DFT-r2SCAN run on V2PtSi2 (P4/mbm), (100) surface, 9.3 Å thick film finished: theoretical band gap = 0.0 eV
DFT-r2SCAN run on Y2HfZrN4 (P2/m), neutral Hf-on-Y antisite (site 2 of 2), 32-atom cell, from the pure elements finished: formation energy = 0.8 eV
DFT-r2SCAN run on MgPtAu6 (C2/m), neutral Mg vacancy, 32-atom cell, from the pure elements finished: formation energy = 2.7 eV
DFT-r2SCAN run on NbMoAl6 (C2/m), (010) surface, 7.7 Å thick film finished: surface energy = 2.0 J/m2
DFT-HSE06 run on Mg2TaN3 (C2/c), (110) surface, 5.0 Å thick film finished: electron affinity = 2.2 eV
DFT-r2SCAN run on Y5Sc3Sb8 (R-3m), neutral Sc-on-Y antisite (site 1 of 3), 32-atom cell, from the pure elements finished: formation energy = 0.5 eV
DFT-HSE06 run on molybdenum mononitride (MoN) (P6_3/mmc), Mo-site Zn (ZnMo) (site 1 of 2), 1 out of 16 finished: density of states within about 0.4 eV of the Fermi level = 0.280 states/eV per atom
rVV10 run on Hf4Se7Te (P3m1), Se-site As (AsSe) (site 6 of 7), 1 out of 21 finished: density of states within about 0.4 eV of the Fermi level = 0.205 states/eV per atom